| crystal | symmetry | case | functional | computed band gap [eV] |
|---|---|---|---|---|
| kotoite (Mg$_3$B$_2$O$_6$) | - | biaxially strained by -4.5% in the (010) plane | SCAN | 6.29 |
| orthorhombic K$_2$BiNbO$_6$ | Pmm2, orthorhombic | - | DFT-PBE | 0.00 |